DFT results

PtSi3P2 [No. 1] by PBEsol => formation energy -0.46 eV per atom
TaRuCoPt [P4mm] by PBEsol (remark: doubtful: it includes the strain energy of another functional's geometry) => formation energy -0.13 eV per atom
InGaAlAs3 [P3m1] by PET-MAD-S 1.6 (machine-learned potential) => formation energy -0.46 eV per atom
MoWN2 [No. 123] by PET-OMat-S (machine-learned potential) => formation energy 0.02 eV per atom